wurtzite Al0.67Sc0.33N(0001) capacitor with short-circuited Pt(111) electrodes, 8 cation planes thick, ordered alloy with zigzag chains of the rarer cation, fcc Pt strained to fit the film, single domain, with 1 N added for each outermost cation at its top interface, polarized away from the top interface / RPBE on r2SCAN+rVV10 geometries (remark: not checked against measurements; an interface reacted; includes any change in the interface's reconstruction) / energy change from the stoichiometric interface (relative to N2 at 0 K, uncorrected) 1.54 eV per N added
wurtzite-phase Al0.67Sc0.33N (0001) layer between two grounded Ti-terminated TiN (111) contacts, 8 cation planes thick, ordered alloy with zigzag chains of the rarer cation, rock-salt TiN strained to fit the film, abrupt single-domain model, with 2/3 N added for each outermost cation at its top interface, polarized toward the top interface / r2SCAN+rVV10 (remark: not checked against measurements; the electrode is strained by up to 5.6%; includes any change in the interface's reconstruction) / energy change from the stoichiometric interface (relative to N2 at 0 K, uncorrected) -2.84 eV per N added